## scandium trialuminide (Pm-3m), randomly distributed F interstitials, N_defects/N_sites = 5.8/100
GGA-PBEsol results
remark: the interstitials may not be on their most stable site
typical nearest-neighbour F–F separation: 4.38 Å
typical distance d(F–Sc) to the closest Sc atom: 2.34 Å
typical distance d(F–Al) to the closest Al atom: 1.86 Å
typical nearest-neighbour Sc–Sc separation: 4.07 Å
typical distance d(Sc–Al) to the closest Al atom: 2.80 Å
typical nearest-neighbour Al–Al separation: 2.79 Å